First-principles data

[r2SCAN] Nb8Mn in C2/m: density = 8.40 g/cm³, energy above competing phases = 39 meV/atom, cohesive energy = 6.04 eV/atom, states at Fermi level = 1.09 per eV per atom
[r2SCAN] BaAg6As2 in P4/mmm: density = 8.19 g/cm³, energy above competing phases = 24 meV/atom, cohesive energy = 3.08 eV/atom, states at Fermi level = 0.25 per eV per atom
[r2SCAN] orthorhombic TbCrB4 in #55: density = 7.11 g/cm³, energy above competing phases = -111 meV/atom, states at Fermi level = 0.04 per eV per atom
[r2SCAN] Ti6Fe5Rh in Cmmm: density = 6.92 g/cm³, energy above competing phases = 10 meV/atom, cohesive energy = 5.07 eV/atom, states at Fermi level = 0.44 per eV per atom
[r2SCAN] tetragonal Sc4AsS3 in #139: density = 3.94 g/cm³, energy above competing phases = 9 meV/atom, states at Fermi level = 0.45 per eV per atom
[r2SCAN+rVV10] orthorhombic GaAl4Sb5 in #44: density = 4.50 g/cm³, energy above competing phases = 1 meV/atom, cohesive energy = 3.43 eV/atom
[r2SCAN] wurtzite BP in #186: density = 2.97 g/cm³, energy above competing phases = 14 meV/atom, cohesive energy = 5.26 eV/atom [lab value: BP (F-43m): cohesive energy 984 kJ/mol (heats of formation); BP (cubic, F-43m): density 2.97 g/cm³]
[r2SCAN+rVV10] trigonal W2TeSe3 in #156: density = 9.29 g/cm³, energy above competing phases = 32 meV/atom, cohesive energy = 5.02 eV/atom
[r2SCAN] Zr2CuGe4 in Cmcm: density = 7.39 g/cm³, energy above competing phases = -7 meV/atom, cohesive energy = 4.96 eV/atom, states at Fermi level = 0.27 per eV per atom
[r2SCAN] β′-AgZn in #221: density = 9.27 g/cm³, cohesive energy = 2.19 eV/atom, states at Fermi level = 0.235 per eV per atom
[r2SCAN] orthorhombic PrAg5Al7 in #44: density = 6.24 g/cm³, energy above competing phases = 0 meV/atom, states at Fermi level = 0.26 per eV per atom
[r2SCAN+U] rhombohedral Ba6Ni5O15 in #155: density = 6.21 g/cm³, energy above competing phases = -4 meV/atom
[r2SCAN] orthorhombic H6SiC3ONF5 in #62: density = 1.64 g/cm³, energy above competing phases = 477 meV/atom, cohesive energy = 4.23 eV/atom
[r2SCAN] TiVN in Pmn21: density = 5.59 g/cm³, energy above competing phases = 84 meV/atom, cohesive energy = 5.98 eV/atom, states at Fermi level = 0.39 per eV per atom
[r2SCAN] rhombohedral AgCdF3 in #161: density = 6.14 g/cm³, energy above competing phases = 45 meV/atom, cohesive energy = 3.23 eV/atom
[r2SCAN] tetragonal GaTi8N4 in #87: density = 5.20 g/cm³, energy above competing phases = 49 meV/atom, cohesive energy = 5.96 eV/atom, states at Fermi level = 0.51 per eV per atom
[r2SCAN] δ′-Ti2N in #141: density = 4.83 g/cm³, energy above competing phases = 16 meV/atom, cohesive energy = 6.16 eV/atom, states at Fermi level = 0.41 per eV per atom [lab value: Ti2N (P42/mnm): density 4.91 g/cm³ (X-ray density)]
[r2SCAN] ZnIn2SnP4 in I-4: density = 4.62 g/cm³, energy above competing phases = 3 meV/atom, cohesive energy = 3.21 eV/atom
[r2SCAN] monoclinic AlNb3O9 in #15: density = 3.73 g/cm³, energy above competing phases = 155 meV/atom, cohesive energy = 6.55 eV/atom
[vdW-DF3-opt2] orthorhombic HfSe5 in #63: density = 6.18 g/cm³, energy above competing phases = 16 meV/atom, states at Fermi level = 0.00 per eV per atom
[r2SCAN+rVV10] Ga4SnSb2Te in I-4: density = 5.51 g/cm³, cohesive energy = 3.14 eV/atom
[r2SCAN] orthorhombic SrAg3F6 in #65: density = 5.18 g/cm³, energy above competing phases = 57 meV/atom, cohesive energy = 3.65 eV/atom
[r2SCAN] hexagonal La5Sn3 in #193, without spin polarization: density = 6.29 g/cm³, cohesive energy = 4.50 eV/atom, states at Fermi level = 0.936 per eV per atom
[r2SCAN] Rh2Al9 in P21/c: density = 4.25 g/cm³, energy above competing phases = -5 meV/atom, cohesive energy = 4.45 eV/atom, states at Fermi level = 0.20 per eV per atom
[r2SCAN] cubic Ti6Co7Al17 in #225: density = 4.72 g/cm³, energy above competing phases = -17 meV/atom, cohesive energy = 4.60 eV/atom, states at Fermi level = 0.53 per eV per atom
[r2SCAN+rVV10] InAsTe3 in Cm: density = 6.38 g/cm³, cohesive energy = 2.82 eV/atom
[r2SCAN] Li2MgZnN2 in R3m: density = 3.69 g/cm³, energy above competing phases = -3 meV/atom, cohesive energy = 3.24 eV/atom
[r2SCAN] half-Heusler NbRhSn: density = 8.91 g/cm³, energy above competing phases = -171 meV/atom, cohesive energy = 5.62 eV/atom [lab value: density 9.06 g/cm³ (AgAsMg type, powder, X-ray density)]
[r2SCAN] V2GaN in P63/mmc: density = 6.61 g/cm³, energy above competing phases = -4 meV/atom, cohesive energy = 5.11 eV/atom, states at Fermi level = 0.68 per eV per atom
[r2SCAN] monoclinic Ti8C4O3 in #12: density = 5.03 g/cm³, energy above competing phases = 39 meV/atom, cohesive energy = 6.81 eV/atom, states at Fermi level = 0.42 per eV per atom
[r2SCAN] tetragonal BeCdGe2P4 in #82: density = 4.08 g/cm³, energy above competing phases = 44 meV/atom, cohesive energy = 3.48 eV/atom
[r2SCAN+rVV10] orthorhombic HfSb2 in #71, without spin polarization: density = 9.49 g/cm³, cohesive energy = 4.49 eV/atom, states at Fermi level = 0.456 per eV per atom